## Im-3m Cs(110) on P63mc BeO(11-20)
r2SCAN+rVV10 with HSE06 band edges results
remark: this method failed a lab check: a barrier's change between two metals on one substrate
electron barrier: 2.77 eV
hole barrier: 6.82 eV

## a-GaTbO3 deposited on 1L-WSe2
dielectric-dependent PBE0 results
remark: a learned potential made the glass; this method failed its lab check; 4f levels left out
calculated insulator gap: 5.194 eV

## NbAs(103)/SrCN2(01-12)
r2SCAN+rVV10 results
remark: this method failed a lab check: work of separation
work of separation: 0.62 J/m²

## HfSn/AlGaN2(000-1)
r²SCAN results
interface energy: -1.01 J/m²

## PtCoO2(01-12)/PtGe2(110)
r2SCAN+rVV10 results
work of separation: 1.52 J/m²
shortest distance across: 1.97 Å
contact potential: 0.80 eV

## Pb2O3(100)/GaAs(110) stack
r2SCAN+rVV10 with HSE06 band edges results
valence offset (film less substrate): -0.75 eV
conduction offset (film less substrate): -0.07 eV

## Ni(001) on Ti2N(110) (anti-rutile structure)
r2SCAN+rVV10 results
spacing: 1.25 Å

## FeAl3Si2(001)/AuSn(10-10)
r2SCAN+rVV10 results
work of separation: 2.22 J/m²
shortest distance across: 2.49 Å
contact potential: 0.20 eV

## ScAlN2(100) [wurtzite (11-20)]/SrZnO2(001) stack
r2SCAN+rVV10 with HSE06 band edges results
valence offset (film less substrate): 1.69 eV
conduction offset (film less substrate): 2.04 eV

## a-Zn0.8Si0.2O1.2 deposited on GaN
dielectric-dependent PBE0 results
remark: a learned potential made the glass
calculated insulator gap: 4.396 eV

## P-3m1 Ge2As2Te5(0001) on R-3m KPrTe2(0001)
r2SCAN+rVV10 results
work of separation: 0.22 J/m²
shortest distance across: 3.35 Å
interface dipole: 1.71 eV

## Ta2O5(100)/Cu3VS4(110) stack
r2SCAN+rVV10 with HSE06 band edges results
valence offset (film less substrate): -3.64 eV
conduction offset (film less substrate): -0.96 eV

## TiN(001) on Sr-ended SrVO3(001) (cubic perovskite structure)
r2SCAN+rVV10 results
remark: the interface didn't stay intact
spacing: 2.22 Å

## NbIr3(110)/InGaSb2(100) [zincblende (110)]
r2SCAN+rVV10 results
remark: this method failed a lab check: work of separation
work of separation: 2.97 J/m²

## bilayer AlSiSe3
r2SCAN+rVV10 results
remark: this method failed a lab check: work of separation
work of separation: 0.246 J/m²

## HfSn/AlGaAs2(110)
r2SCAN with HSE06 band edges results
remark: this method failed its lab check
electron barrier: 0.83 eV
hole barrier: 0.90 eV

## NbBO4(100)/KMgH3(110) stack
r2SCAN+rVV10 with HSE06 band edges results
valence offset (film less substrate): -1.81 eV
conduction offset (film less substrate): -1.13 eV

## PbHfO3/BiScO3 on BaSnO3(001)
a dielectric-dependent hybrid + spin-orbit coupling results
hole barrier from the first layer into the second: 0.185 eV
calculated first layer's gap: 3.327 eV
calculated second layer's gap: 3.422 eV

## Pmmn Ag3Sn(100) on I41/amd YVO4(110)
r2SCAN+rVV10 with HSE06 band edges results
remark: this method failed a lab check: a barrier's change between two metals on one substrate
electron barrier: 0.38 eV
hole barrier: 4.08 eV

## La5Si3/Si(100), with Sc segregated at the interface
r2SCAN with HSE06 band edges results
remark: this method failed its lab check
electron barrier: 0.28 eV
hole barrier: 0.84 eV

## a-Hf0.9Si0.1O1.45N0.36 deposited on SiGe
r2SCAN with hybrid band edges results
remark: a learned potential made the glass; this method failed its lab check
electron barrier: 1.60 eV
hole barrier: 2.46 eV

## Nb5Se4(110)/rhombohedral MoS2(0001)
r2SCAN+rVV10 results
remark: this method failed a lab check: work of separation
work of separation: 0.48 J/m²

## Si0.65625Ge0.34375/Si0.875Ge0.125 on Si(001)
HSE06 + spin-orbit coupling results
electron barrier from the first layer into the second: -0.080 eV
hole barrier from the first layer into the second: 0.227 eV
calculated first layer's gap: 0.875 eV
calculated second layer's gap: 1.022 eV

## ScTaO4(11-1)/AgCu2PS4(010)
r2SCAN+rVV10 results
work of separation: 0.60 J/m²
shortest distance across: 2.02 Å
interface dipole: -0.08 eV